Computed values

Q: What does r²SCAN+SOC give for UCo$_{4}$Sn (space group F$\bar{4}$3m)?
A: The computed bandgap is 0.00 eV.

Task: estimate the r²SCAN-L result for RbK5P2 (space group P3m1).
Answer: computed bandgap 0.39 eV

Task: estimate the optPBE-vdW result for BiSb$_{3}$Te$_{3}$ (space group R$\bar{3}$m).
Answer: computed bandgap 0.00 eV

Task: estimate the r²SCAN0 result for MgAg$_{2}$SnS$_{4}$ (space group P$\bar{4}$2m).
Answer: computed bandgap 2.49 eV

Q: What does M06-SX give for Ac$_{2}$SeTeF$_{2}$ (space group P$\bar{3}$m1)?
A: The computed bandgap is 2.45 eV.

Task: estimate the PBEsol result for BaCaCdP2 (space group Cmc21) (on the lattice of BaCaZnP2).
Answer: computed bandgap 0.73 eV

Task: estimate the HSE06@PBE result for HfZrSn$_{2}$S$_{8}$ (space group C2/m) ((001) plane strained biaxially by +2.4%, remaining dimensions unchanged).
Answer: computed bandgap 1.02 eV

Task: estimate the MS1 result for SnZrSe2Te2 (space group Cm) (-1.2% biaxial strain in the (100) plane).
Answer: computed bandgap 0.00 eV

Task: estimate the HSE06 result for FePd$_{2}$Se$_{2}$ (space group Ibam) (-2.4% uniaxial deformation along [010], cell otherwise fixed).
Answer: computed bandgap 0.00 eV

Task: estimate the HSE06 result for HfTiMo$_{2}$O$_{10}$ (space group P$\bar{1}$).
Answer: computed bandgap 3.81 eV

Q: What does r²SCAN+SOC give for Ta5Mo3N8 (space group Amm2)?
A: The computed bandgap is 0.00 eV.

Q: What does GW (G0W0 from r²SCAN) give for MgGeP$_{2}$ (space group Fdd2)?
A: The computed bandgap is 2.21 eV.
In experiments on MgGeP2 (sphalerite, F-43m), the band gap is 2.0 eV.

Task: estimate the HISS result for C3H12AlN (space group R3m) (at 3 GPa).
Answer: computed bandgap 7.39 eV

Q: What does DD-r²SCANH give for ZnNi$_{2}$Br$_{6}$ (space group P$\bar{3}$1m)?
A: The computed bandgap is 3.92 eV.

Q: What does GW (G0W0 from PBE) give for WAl$_{3}$ (space group I4/mmm)?
A: The computed bandgap is 0.00 eV.

Task: estimate the PBEsol result for Yb$_{2}$NiPdSb$_{2}$ (space group P$\bar{4}$m2) (in the Yb$_{2}$PdPtSb$_{2}$ lattice).
Answer: computed bandgap 0.00 eV